## InGaZnO₄ (amorphous), Zn atom (bonded to 3 O; to 4 O without the defect; 1.96 Å from the defect) at an O vacancy (charge 0; the missing O was bonded to 2 In, 1 Ga and 1 Zn; nearest metals In at 1.9 Å, Zn at 2.0 Å, Ga at 2.0 Å, In at 2.1 Å and Zn at 3.3 Å)
r2SCAN results
remark: such values missed their lab check; a learned potential made the glass
quadrupole coupling C_Q of ⁶⁷Zn: 29.5 MHz
field-gradient asymmetry η: 0.39